First-principles data

| Formula | Space group | Theory | Energy of mixing from InSb3S2Te4 and InSb3Se2Te4 in the Pm structure [meV/atom] |
|---|---|---|---|
| InSb₃SeSTe₄ | Pm | rev-vdW-DF2 | 1.662 |